{"compound": "BaSr2CrO5", "space_group": "I4/mcm", "method": "r²SCAN+U", "vibrational contribution to the free energy at 50 K [meV/atom]": 50, "vibrational contribution to the free energy at 100 K [meV/atom]": 48, "vibrational contribution to the free energy at 200 K [meV/atom]": 33, "vibrational contribution to the free energy at 298 K [meV/atom]": 10, "vibrational contribution to the free energy at 600 K [meV/atom]": -102, "vibrational contribution to the free energy at 1000 K [meV/atom]": -306}
{"compound": "orthorhombic strontium manganese oxide Sr4Mn3O10", "space_group": "No. 64", "method": "r²SCAN+U", "vibrational contribution to the free energy at 50 K [meV/atom]": 62, "vibrational contribution to the free energy at 100 K [meV/atom]": 60, "vibrational contribution to the free energy at 200 K [meV/atom]": 50, "vibrational contribution to the free energy at 298 K [meV/atom]": 32, "vibrational contribution to the free energy at 600 K [meV/atom]": -60, "vibrational contribution to the free energy at 1000 K [meV/atom]": -238}
{"compound": "Cs3Mo2O6F3", "space_group": "P63/mmc", "method": "r2SCAN", "vibrational contribution to the free energy at 50 K [meV/atom]": 55, "vibrational contribution to the free energy at 100 K [meV/atom]": 50, "vibrational contribution to the free energy at 200 K [meV/atom]": 32, "vibrational contribution to the free energy at 298 K [meV/atom]": 5, "vibrational contribution to the free energy at 600 K [meV/atom]": -115, "vibrational contribution to the free energy at 1000 K [meV/atom]": -330}
{"compound": "BaGa2GeS6", "space_group": "P1", "method": "r2SCAN", "vibrational contribution to the free energy at 50 K [meV/atom]": 39, "vibrational contribution to the free energy at 100 K [meV/atom]": 35, "vibrational contribution to the free energy at 200 K [meV/atom]": 17, "vibrational contribution to the free energy at 298 K [meV/atom]": -11, "vibrational contribution to the free energy at 600 K [meV/atom]": -137, "vibrational contribution to the free energy at 1000 K [meV/atom]": -363}
{"compound": "rhombohedral magnesium chromium vanadium oxide Mg2CrV3O8", "space_group": "No. 148", "method": "r²SCAN+U", "vibrational contribution to the free energy at 50 K [meV/atom]": 75, "vibrational contribution to the free energy at 100 K [meV/atom]": 74, "vibrational contribution to the free energy at 200 K [meV/atom]": 69, "vibrational contribution to the free energy at 298 K [meV/atom]": 57, "vibrational contribution to the free energy at 600 K [meV/atom]": -13, "vibrational contribution to the free energy at 1000 K [meV/atom]": -161}
{"compound": "MgCd2ZnSe4", "space_group": "I-4", "method": "r²SCAN+rVV10", "vibrational contribution to the free energy at 50 K [meV/atom]": 27, "vibrational contribution to the free energy at 100 K [meV/atom]": 21, "vibrational contribution to the free energy at 200 K [meV/atom]": -3, "vibrational contribution to the free energy at 298 K [meV/atom]": -38, "vibrational contribution to the free energy at 600 K [meV/atom]": -188, "vibrational contribution to the free energy at 1000 K [meV/atom]": -446}
{"compound": "LuGaO3", "space_group": "P63cm", "method": "r2SCAN", "vibrational contribution to the free energy at 50 K [meV/atom]": 64, "vibrational contribution to the free energy at 100 K [meV/atom]": 63, "vibrational contribution to the free energy at 200 K [meV/atom]": 54, "vibrational contribution to the free energy at 298 K [meV/atom]": 38, "vibrational contribution to the free energy at 600 K [meV/atom]": -49, "vibrational contribution to the free energy at 1000 K [meV/atom]": -219}
{"compound": "triclinic manganese indium chromium oxide MnInCr2O6", "space_group": "No. 1", "method": "r²SCAN+U", "vibrational contribution to the free energy at 50 K [meV/atom]": 71, "vibrational contribution to the free energy at 100 K [meV/atom]": 70, "vibrational contribution to the free energy at 200 K [meV/atom]": 64, "vibrational contribution to the free energy at 298 K [meV/atom]": 50, "vibrational contribution to the free energy at 600 K [meV/atom]": -26, "vibrational contribution to the free energy at 1000 K [meV/atom]": -182}
{"compound": "stannite Cu2HgGeS4", "space_group": "I-42m", "method": "r2SCAN", "vibrational contribution to the free energy at 50 K [meV/atom]": 35, "vibrational contribution to the free energy at 100 K [meV/atom]": 30, "vibrational contribution to the free energy at 200 K [meV/atom]": 10, "vibrational contribution to the free energy at 298 K [meV/atom]": -20, "vibrational contribution to the free energy at 600 K [meV/atom]": -154, "vibrational contribution to the free energy at 1000 K [meV/atom]": -391}
{"compound": "tetragonal barium strontium titanium nitride BaSrTi2N4", "space_group": "No. 99", "method": "r2SCAN", "vibrational contribution to the free energy at 50 K [meV/atom]": 62, "vibrational contribution to the free energy at 100 K [meV/atom]": 60, "vibrational contribution to the free energy at 200 K [meV/atom]": 49, "vibrational contribution to the free energy at 298 K [meV/atom]": 31, "vibrational contribution to the free energy at 600 K [meV/atom]": -63, "vibrational contribution to the free energy at 1000 K [meV/atom]": -243}
{"compound": "monoclinic yttrium(III) telluride (Y2Te3)", "space_group": "No. 12", "method": "r²SCAN+rVV10", "vibrational contribution to the free energy at 50 K [meV/atom]": 20, "vibrational contribution to the free energy at 100 K [meV/atom]": 13, "vibrational contribution to the free energy at 200 K [meV/atom]": -14, "vibrational contribution to the free energy at 298 K [meV/atom]": -53, "vibrational contribution to the free energy at 600 K [meV/atom]": -218, "vibrational contribution to the free energy at 1000 K [meV/atom]": -495}
{"compound": "rhombohedral potassium samarium iridium oxide K2Sm2IrO7", "space_group": "No. 167", "method": "r2SCAN", "vibrational contribution to the free energy at 50 K [meV/atom]": 55, "vibrational contribution to the free energy at 100 K [meV/atom]": 53, "vibrational contribution to the free energy at 200 K [meV/atom]": 40, "vibrational contribution to the free energy at 298 K [meV/atom]": 19, "vibrational contribution to the free energy at 600 K [meV/atom]": -84, "vibrational contribution to the free energy at 1000 K [meV/atom]": -278}